Formula	Space group	System	Functional	Remark	Result
bixbyite diindium trioxide	-	point defect Zn_i, charge +2, no free-carrier scattering, 1e20 defects/cm³, 300 K, relaxation-time approximation	HSE06 (partly with r2SCAN force constants) + T-matrix and Boltzmann transport	the same calculation in r2SCAN missed its lab check on dopants that give free carriers; the defect's scattering is probably a little low	frequency below which phonons carry 50% of the heat 1.2 THz; phonon mean free path Λ corresponding to a normalized cumulative thermal conductivity of 50% 170 nm
wurtzite aluminium nitride	P6_3mc	point defect Cl_i, charge +1, no free-carrier scattering, 1e20 defects/cm³, 300 K, relaxation-time approximation	PBEsol (partly with r2SCAN force constants) + T-matrix and Boltzmann transport	the same calculation in r2SCAN missed its lab check on dopants that give free carriers; the defect's scattering is probably a little low	frequency below which phonons carry 50% of the heat 3.0 THz; phonon mean free path Λ corresponding to a normalized cumulative thermal conductivity of 50% 420 nm
diamond cubic elemental silicon	-	point defect N_Si, charge -1, N relaxed off the site, no free-carrier scattering, 1e20 defects/cm³, 300 K, relaxation-time approximation	HSE06 (partly with r2SCAN force constants) + T-matrix and Boltzmann transport	the same calculation in r2SCAN missed its lab check on dopants that give free carriers; from a small supercell, whose images affect the defect strongly	frequency below which phonons carry 50% of the heat 1.5 THz; phonon mean free path Λ corresponding to a normalized cumulative thermal conductivity of 50% 1600 nm
IGZO	R3m	ordered model, 300 K, relaxation-time approximation	PBEsol (partly with r2SCAN force constants) + Boltzmann transport (3- and 4-phonon and isotope scattering)	the real, disordered material conducts heat much less well	frequency below which phonons carry 10% of the heat 0.45 THz; frequency below which phonons carry 50% of the heat 1.7 THz; frequency below which phonons carry 90% of the heat 4.8 THz
zinc-blende GeSi	-	vacant Ge lattice site, ordered model, charge +2, no free-carrier scattering, 1e20 defects/cm³, 300 K, relaxation-time approximation	HSE06 (partly with r2SCAN force constants) + T-matrix and Boltzmann transport	the same calculation in r2SCAN missed its lab check on dopants that give free carriers; from a small supercell, whose images affect the defect strongly; the real, disordered material conducts heat much less well; a lower structure may have been missed; this charge state may not be the stable one; rough, as an atom is too loosely held to be harmonic	frequency below which phonons carry 50% of the heat 2.0 THz; phonon mean free path Λ corresponding to a normalized cumulative thermal conductivity of 50% 36 nm
alpha-Al2O3	R-3c	Si on O's site, charge +4, Si relaxed off the site, like an interstitial beside a vacancy, no free-carrier scattering, 1e20 defects/cm³, 300 K, relaxation-time approximation	PBEsol (partly with r2SCAN force constants) + T-matrix and Boltzmann transport	the same calculation in r2SCAN missed its lab check on dopants that give free carriers; the defect's scattering is probably a little low	frequency below which phonons carry 50% of the heat 3.7 THz; phonon mean free path Λ corresponding to a normalized cumulative thermal conductivity of 50% 49 nm
hexagonal gallium mononitride	-	point defect Ni_i, charge +2, 2 unpaired electrons, no free-carrier scattering, 1e20 defects/cm³, 300 K, relaxation-time approximation	r2SCAN + T-matrix and Boltzmann transport	this method missed its lab check on dopants that give free carriers; the defect's scattering is probably a little low; leaves out scattering by the defect's spin or reorientation	frequency below which phonons carry 50% of the heat 2.0 THz; phonon mean free path Λ corresponding to a normalized cumulative thermal conductivity of 50% 1000 nm
zinc-blende gallium monoarsenide	-	point defect Zr_Ga, charge +1, no free-carrier scattering, 1e20 defects/cm³, 300 K, relaxation-time approximation	r2SCAN + T-matrix and Boltzmann transport	this method missed its lab check on dopants that give free carriers; the defect's scattering is probably a little low	frequency below which phonons carry 50% of the heat 1.6 THz; phonon mean free path Λ corresponding to a normalized cumulative thermal conductivity of 50% 120 nm
zinc-blende AlP	F-43m	H on P's site, neutral, H relaxed off the site, like an interstitial beside a vacancy, 1e20 defects/cm³, 300 K, relaxation-time approximation	HSE06 (partly with r2SCAN force constants) + T-matrix and Boltzmann transport	the same calculation in r2SCAN missed its lab check	frequency below which phonons carry 50% of the heat 2.1 THz; phonon mean free path Λ corresponding to a normalized cumulative thermal conductivity of 50% 200 nm
3C-SiC	F-43m	interstitial Fe, neutral, 2 unpaired electrons, 1e20 defects/cm³, 300 K, relaxation-time approximation	r2SCAN + T-matrix and Boltzmann transport	this method missed its lab check; leaves out scattering by the defect's spin or reorientation; may not be converged in the phonon mesh	frequency below which phonons carry 50% of the heat 1.9 THz; phonon mean free path Λ corresponding to a normalized cumulative thermal conductivity of 50% 4100 nm
ZB indium monophosphide	-	point defect Y_In, neutral, 1e20 defects/cm³, 300 K, relaxation-time approximation	r2SCAN + T-matrix and Boltzmann transport	this method missed its lab check	frequency below which phonons carry 50% of the heat 1.3 THz; phonon mean free path Λ corresponding to a normalized cumulative thermal conductivity of 50% 200 nm
β-trisilicon tetranitride	-	point defect P_Si, charge +1, no free-carrier scattering, 1e20 defects/cm³, 300 K, relaxation-time approximation	HSE06 (partly with r2SCAN force constants) + T-matrix and Boltzmann transport	the same calculation in r2SCAN missed its lab check on dopants that give free carriers; the defect's scattering is probably a little low; this method makes the pure crystal's conductivity far too high	frequency below which phonons carry 50% of the heat 4.7 THz; phonon mean free path Λ corresponding to a normalized cumulative thermal conductivity of 50% 270 nm